Computed values

intermetallic Zr₃PdPt₂Zn₃ (P-62m) by r²SCAN => unscreened Drude plasma energy 3.80 eV, lowest bare plasma energy over all polarisations 3.06 eV, energy of the lowest-lying plasmon 13.91 eV, total solar absorptance of an opaque surface 42 %, daylight transmittance of a 10 nm film 19 %, hyperbolic spectral bandwidth Δ(ħω) 0.00 eV